First-principles data

DFT-HSE06 predicts that Cr<sub>2</sub>Cu<sub>2</sub>SbS<sub>6</sub> (C2/m) (up-up-down magnetic order) has a net magnetic moment of 0.11 μB/atom.
DFT-HSE06 predicts that BaNi<sub>3</sub>O<sub>4</sub> (Cmmm) (remark: not the ground state) has a net magnetic moment of 0.25 μB/atom.
LAK predicts that the lead iron molybdenum oxide Pb2FeMoO6 (Fm-3m) (lattice fixed to that of Ba2FeMoO6) (remark: doubtful) has a net magnetic moment of 0.40 μB/atom.
DFT-r2SCAN predicts that Ti<sub>2</sub>Cu<sub>3</sub> (I4/mmm) (strained +0.75% in shear between [001] and [100]) has a net magnetic moment of 0.28 μB/atom.
DFT-PBEsol gives FePdS<sub>2</sub> (P-6m2) a net magnetic moment of 0.26 μB/atom.
LDA (VWN) predicts that L21 TiFe<sub>2</sub>Ga has a net magnetic moment of 0.22 μB/atom.
optB88-vdW predicts that FeZr2Ga2 (P4/mbm) has a net magnetic moment of 0.22 μB/atom.
DFT-PBEsol gives TiCoCu (I4mm) a net magnetic moment of 0.10 μB/atom.